Calculated properties

compound	symmetry	system	theory	result
Sr2Zn3Ga4Si	P-4m2	-	WC	electronic DOS in a window of about ±0.2 eV centered on the Fermi energy 0.287 states/eV per atom
intermetallic Ca2PdAu3In2	P3m1, trigonal	-	WC	electronic DOS in a window of about ±0.2 eV centered on the Fermi energy 0.479 states/eV per atom
intermetallic CaAuAg3	I4mm, tetragonal	-	WC	electronic DOS in a window of about ±0.2 eV centered on the Fermi energy 0.392 states/eV per atom
In2Se (indium selenide)	Fmm2, orthorhombic	P = 4.5 GPa	HSE06	electronic DOS in a window of about ±0.2 eV centered on the Fermi energy 0.229 states/eV per atom; Fermi velocity averaged over the Fermi surface 12.07 10⁵ m/s